DFT results

* SiO₂(101) surface in the α-cristobalite phase with a silanol number of 4.9 OH/nm² (single silanols), etch step (*O)3Si(NH2) + HF(g) → (*O)2SiF(NH2) + *OH (HF breaking the Si-O back bond), 1.63 nm² cell: transition-state theory on RPBE//r2SCAN+rVV10 (remark: r2SCAN+rVV10 missed its lab check on barriers; a higher saddle may lie on the way) log10 of the forward rate per vacant site (s⁻¹) from the gas at a reactant partial pressure of 1 Torr and 250 °C -7.8, log10 of the forward rate per vacant site (s⁻¹) from the gas at a reactant partial pressure of 1 Torr and 600 °C -3.8, log10 of the rate constant in s⁻¹ for reaction from the adsorbed state at 25 °C -14.0, log10 of the rate constant in s⁻¹ for reaction from the adsorbed state at 250 °C -2.6, log10 of the rate constant in s⁻¹ for reaction from the adsorbed state at 600 °C 3.5